formula  case  method  remark  result
wz-GaN:Be,Sn with 25% Be and 25% Sn as percentages of all cation sites  no applied stress, one SQS realization with cell contents Ga24Be12Sn12N48  r2SCAN+rVV10  -  effective coordination number of Ga 3.9; mean bond length of Ga 1.947 Å; effective coordination number of Be 3.8; mean bond length of Be 1.802 Å; effective coordination number of Sn 4.0; mean bond length of Sn 2.052 Å
amorphous In-Zn-O with In:Zn = 1:3  In atom (bonded to 6 O; 4.00 Å from the defect) at an O vacancy (charge 0; the missing O was bonded to 2 In and 2 Zn; nearest metals Zn at 1.6 Å, Zn at 1.8 Å, In at 1.9 Å, In at 2.8 Å and Zn at 2.9 Å)  r²SCAN  such values missed their lab check, which had only other elements; a learned potential made the glass  quadrupole coupling C_Q of ¹¹⁵In 244 MHz; field-gradient asymmetry η 0.50